Computed values

formula & space group & system & functional & remark & result \\
\hline
Ta8Co3NiAl12 & R-3m & at 10 GPa & EAM (force field) & doubtful: it relaxed to a cell whose proportions differ from the given one's by over 8% & V/N 15 Å³ per atom \\
PtNi$_{3}$Si$_{4}$ & Cmc2$_{1}$ & sheared by +1.5% between the [100] and [010] axes & r2SCAN & - & calculated energy band gap 0.0 eV \\
CrRuP & Pnma & +2.4% biaxial strain in the (001) plane & SevenNet-l3i5 (machine-learned potential) & - & V/N 13 Å³ per atom \\
PdNi$_{2}$In & P4/mmm & +1% (001) biaxial strain & r2SCAN & - & out-of-plane strain ε$_{⊥}$ for the (001) orientation -1.432 % \\
CdZnSnO$_{4}$ & Pmma & -1% [001] uniaxial strain & PBEsol & - & calculated energy band gap 0.5 eV \\
Xe & Fm-3m & - & HSE06+D3 & - & median ħω of optical transitions 11.57 eV; structural energy difference ΔE relative to the bcc phase -4.49 meV per atom \\
MgLa$_{2}$SiO$_{6}$ & R$\bar{3}$ & - & GW (G0W0 from HSE06) & - & calculated direct band gap 6.243 eV \\
BaMn$_{2}$N$_{3}$ & Cmcm & - & PET-OMat-S (machine-learned potential) & - & V/N 15 Å³ per atom \\
TiCoNiAl & P4/nmm & - & PET-OMat-S (machine-learned potential) & - & ΔE vs. F$\bar{4}$3m order 77.05 meV per atom \\
NpAl$_{3}$ & Pm$\bar{3}$m & - & r2SCAN & not the ground state & V/N 19 Å³ per atom \\
CaCrCoC2 & I-4m2 & - & r2SCAN & - & calculated density 4.736 g cm⁻³; average distance from each atom to its closest neighbor 2.148 Å; a-axis lattice constant 3.510 Å; unit-cell parameter c 9.962 Å; Cr-site bond length averaged over the 4 nearest neighbours 1.938 Å \\
MgLi$_{2}$SiS$_{2}$Se$_{2}$ & C2 & - & MS0 & - & direction-averaged hole mass m$_{h}$ (harmonic mean) 1.416 m_e \\
La$_{2}$RhIn$_{4}$Si$_{2}$ & I4/mmm & - & r2SCAN & - & calculated density 6.904 g cm⁻³; average distance from each atom to its closest neighbor 2.875 Å; a-axis lattice constant 4.498 Å; unit-cell parameter c 21.31 Å; Si-site bond length averaged over the 9 nearest neighbours 3.125 Å \\
zinc blende SiGe & F$\bar{4}$3m & -3.6% [001] uniaxial strain & GFN1-xTB (tight binding) & - & V/N 23 Å³ per atom \\
Cr$_{3}$Rh$_{13}$ & Amm2 & - & PET-OMat-S (machine-learned potential) & - & G$_{VRH}$ 131.4 GPa; polycrystalline Young's modulus (Hill) 325.1 GPa; isotropic Poisson ratio (VRH) 0.236; longitudinal wave velocity of the polycrystalline aggregate 5.809 km/s; polycrystalline shear wave velocity 3.413 km/s; Θ$_{D}$ (elastic) 470.2 K \\
CaFeOTe & P21/m & +2% biaxial strain in the (001) plane, other dimensions held & r2SCAN & - & net magnetic moment μ 0.0 Bohr magnetons per atom \\